According to r2SCAN+D3(BJ)-ATM, monoclinic InSb3STe3Se2 (space group Cm) has an excess enthalpy over a mechanical mixture of Cm InSb3STe5 and Cm InSb3SSe5 of -11.15 meV per atom.